DFT results

Calculations on a Cu2SiTe3(021) slab (Cc) (top layer half a layer of Te, then Cu, Te and Si, from the bulk band edges) with r²SCAN+rVV10 yield an ionization energy of 4.47 eV.

Calculations on a La3Au3Bi4(211) slab (I-43d) (top layer Au, then Bi, from the bulk band edges) with HSE06 hybrid DFT yield an ionization energy of 4.71 eV.

Calculations on a (010) slab of zinc borate phosphate (Zn3(BO3)(PO4)) (Cm) (top layer half a layer of Zn, then BO2) with r2SCAN meta-GGA yield a perpendicular relaxation of the outermost zinc atoms away from the slab's central plane of -0.39 angstrom.

With r2SCAN meta-GGA, we obtain for a dilute La solute in MoP (P-6m2) (remark: it replaces Mo; with a chemical potential of -1.16 eV for the replaced atom) a heat of solution ΔH_sol from the pure element of 1.55 eV.

Calculations on a random alloy of Co2MnGe0.75Sn0.25 (Fm-3m) with r2SCAN meta-GGA yield a ΔE_mix of 11.9 meV atom⁻¹, a regular-solution interaction parameter of 0.254 eV per shared site, a net spin magnetic moment per atom of 1.26 μ_B/atom, a density of 8.96 g/cm^3 and a relative volume deviation from Vegard's law of 0.1 %.

With HSE06 hybrid DFT, we obtain for B on Si's site next to interstitial Li in alpha-quartz SiO2 (P3221) a pairing energy for (B(Si)-Li(i))• from B(Si)× + Li(i)• (positive = bound) of 0.25 eV and a pairing energy for (B(Si)-Li(i))× from B(Si)′ + Li(i)• (positive = bound) of 1.46 eV.

With HSE06 hybrid DFT, we obtain for Pd3PtSe8 (R-3m) a theoretical electronic band gap of a single layer of 1.14 eV.

With r2SCAN meta-GGA, we obtain for a Nd3BeCrS7(11-21) slab (P63) (top layer Nd, then S and 2 S and, on the other side, top layer S, then NdBeS2) a γ_avg of 0.69 J m-2 and a tensile surface stress averaged over both faces and all in-plane directions of 0.6 N/m.